First-principles data

Pb2S3 in No. 12, (112) surface / r2SCAN+rVV10 (remark: perhaps lowered by a distortion) / surface energy γ 0.30 J m⁻²
Sr4Ga8Ge15 in No. 146, (01-12) surface / r2SCAN+rVV10 (remark: perhaps lowered by a distortion) / surface energy γ 0.96 J m⁻²
antiperovskite Sc3InN, (210) surface / DFT (r2SCAN) / surface energy γ 1.85 J m⁻²
Pb4TiSn2TeO13 in P21, (001) surface / DFT (r2SCAN) / surface energy γ 0.81 J m⁻²
rocksalt TaN, (100) surface / DFT (r2SCAN) / surface energy γ 1.18 J m⁻²
Sc2GeO5 in C2/c, (023) surface / DFT (r2SCAN) / surface energy γ 1.17 J m⁻²
BaSr3Sc2Ta2O12 in No. 201, (100) surface / DFT (r2SCAN) / surface energy γ 1.28 J m⁻²
B2 NiAl, (221) surface, no spin / DFT (r2SCAN) / surface energy γ 2.11 J m⁻²
Ca3Al2N4 in No. 15, (100) surface / DFT (r2SCAN) (remark: may be polar) / surface energy γ 1.68 J m⁻²
(As2)(S6)2(As4O6)2 in No. 166, (11-26) surface / r2SCAN+rVV10 / surface energy γ 0.15 J m⁻²
Tl2NiMnO6 in No. 146, (0001) surface / r2SCAN+U (remark: may be polar) / surface energy γ 1.16 J m⁻²
LuMgAu2Sn2 in No. 115, (103) surface / DFT (r2SCAN) / surface energy γ 1.14 J m⁻²